DFT results

## a-InGaZnO₄ (low density, 4.75 g/cc), In atom (bonded to 5 O; 2.62 Å from the defect) at interstitial H (charge +1; as a hydroxyl; nearest metals Ga at 2.4 Å, In at 2.6 Å, Zn at 2.8 Å, Ga at 3.2 Å and Zn at 3.3 Å)
DFT (r2SCAN) results
remark: such values missed their lab check, which had only other elements; a learned potential made the glass
quadrupole coupling C_Q of ¹¹⁵In: 199 MHz
field-gradient asymmetry η: 0.60